DFT results

crystal & system & method & remark & initial-state Zn 1s binding-energy shift (relative to its element's mean in the defect-free film) [eV] & initial-state Zn 1s binding-energy shift (relative to the same atom without the defect) [eV] \\
\hline
amorphous InGaZnO4 generated with a cooling rate of 3 K/ps & Zn atom (bonded to 4 O; 2.91 Å from the defect) (the higher in shift of 2 such) at an O vacancy holding one H (charge -1; as H on metal; the missing O was bonded to 2 In and 1 Zn; nearest metals Zn at 1.4 Å, Ga at 1.5 Å, In at 2.4 Å, Zn at 2.9 Å and Zn at 3.5 Å) & r²SCAN & not checked against measurements; a learned potential made the glass; metals trap two of the electrons, and in HSE06 such forms are almost never as stable as charge +1; without the cell's charged background, about 0.2 eV higher per unit of positive charge; with the core hole its sign may differ & 0.40 & 0.26 \\